intermetallic CaAuSn in #44, r2SCAN structure, axes a < b < c | LAK | ballistic-limit conductance per cross-sectional area, current crossing the (001) plane 0.205 ×10¹⁵ S/m² | ballistic-limit conductance per cross-sectional area, current crossing the (100) plane 0.246 ×10¹⁵ S/m² | ballistic-limit conductance per cross-sectional area, current crossing the (010) plane 0.358 ×10¹⁵ S/m² | ballistic-limit conductance per cross-sectional area, current crossing the (110) plane 0.293 ×10¹⁵ S/m² | ballistic-limit conductance per cross-sectional area, current crossing the (101) plane 0.232 ×10¹⁵ S/m² | ballistic-limit conductance per cross-sectional area, current crossing the (011) plane 0.317 ×10¹⁵ S/m²
β-Si3N4(0001) with 6.0 NH2 and 6.0 NH per nm², N atom (in NH; bonded to H, and to N and Si of the surface) of reacted NH (turned into H3N2 (with NH2 from the slab, on Si)), coverage 0.67 per nm² | HSE06 ΔSCF on r2SCAN+rVV10 geometries (remark: not checked against measurements; other products may be lower) | N 1s binding energy shift relative to N bonded to 3 H in gas-phase NH3 -2.79 eV
ligand exchange in water ([Au(H2O)2]⁺ + C5H7O2⁻ ⇄ [Au(C5H7O2)(H2O)] + H2O), ligand, in any protonation state: acetylacetonate | LC-ωPBE-D3(BJ)/SMD//B3LYP-D4 with no outer waters (remark: the same calculation in ωB97M-V/SMD missed its lab check; the method's mean absolute error on like measurements is 8.8 log units) | log10 of the complex formation constant at 25 °C 20.2
gaseous SnH3(SiMe3), name: trihydrido(trimethylsilyl)tin | binary-encounter-Bethe (BEB) theory on Hartree-Fock orbitals with an ωB97M-V threshold (remark: not checked against measurements) | maximum total ionisation cross section by electron impact 17.1 Å² | position of the maximum in the electron ionisation cross-section 65 eV